According to rev-vdW-DF2, O on B's site beside O on N's site in free-standing monolayer h-BN (remark: the same atoms are lower as another defect; depends on the cell's size; not checked against measurements) has a binding energy (positive if they attract) (between neutral defects) of 5.83 eV.
According to rev-vdW-DF2, adjacent substitutional niobium (on the tungsten site) and fluorine (on the sulfur site) in free-standing monolayer 2H-WS2 (remark: not checked against measurements) has a binding energy (positive if they attract) (between neutral defects) of 1.79 eV.